Simulation summary

r2SCAN+D3(BJ)-ATM run on Ga4TeS3 (P3m1), neutral Te-on-Ga antisite (site 4 of 4), 32-atom cell (remark: doubtful: the moment doesn't fit the electron count, so bands are partly filled on this k-mesh) finished: computed ε(lowest unoccupied) − ε(highest occupied) = 0.000 eV
hybrid DFT (HSE06) run on AlGa5P2Sb4 (P3m1, #156), Cd substitutional on Al, 1 of 4 replaced finished: computed ε(lowest unoccupied) − ε(highest occupied) = 0.000 eV
CAM-B3LYP run on Al2Y4O9 (P21/c, #14), neutral Al vacancy defect (site 2 of 2), periodic cell with 60 atoms finished: computed ε(lowest unoccupied) − ε(highest occupied) = 5.431 eV, net magnetic moment of the simulation cell (spin only) = 3 μB, largest single-site spin moment (m_max) = 0.865 μB
hybrid DFT (HSE06) run on alpha-Cu3V2O8 (P-1), C substituting for O (site 2 of 4), 1 in 16 finished: computed ε(lowest unoccupied) − ε(highest occupied) = 1.659 eV, net magnetic moment of the simulation cell (spin only) = 4 μB, largest single-site spin moment (m_max) = 0.770 μB
PBEsol+D3(BJ) run on Al2NP (R3m), O substituting for N, 1 in 7 finished: computed ε(lowest unoccupied) − ε(highest occupied) = 0.000 eV
DFT (r2SCAN) run on Cu2BeGeTe4 (I-4, #82), neutral F in an interstitial position, periodic cell with 40 atoms finished: computed ε(lowest unoccupied) − ε(highest occupied) = 0.000 eV
DFT-PBEsol run on alpha-MoNiO4, Pt substitutional on Mo (site 1 of 2), 1 of 4 replaced finished: computed ε(lowest unoccupied) − ε(highest occupied) = 0.000 eV
DFT-PBEsol run on GeAs2Te4 (R-3m, #166), Re substitutional on Ge, 1 of 4 replaced (remark: doubtful: the moment doesn't fit the electron count, so bands are partly filled on this k-mesh) finished: computed ε(lowest unoccupied) − ε(highest occupied) = 0.000 eV